First-principles data

SrAl2Te4 (I422) (-0.75% biaxial strain in the (001) plane) was studied in DFT (r2SCAN), where its lattice constant a equals 8.338 Å, its lattice constant c equals 6.737 Å, its density equals 4.623 g/cm³, its mean distance to the nearest neighbour equals 2.759 Å, its shortest distance from Sr to its first shell of neighbours equals 3.519 Å and its longest distance from Sr to its first shell of neighbours equals 3.519 Å.
Within DFT-PBEsol, SrMn2P2 (P-3m1) is found to have a density of 4.974 g/cm³, a mean distance to the nearest neighbour of 2.382 Å, a lattice constant a of 3.767 Å, a lattice constant c of 7.046 Å and a mean distance from the Sr site to its 6 nearest neighbours of 3.009 Å.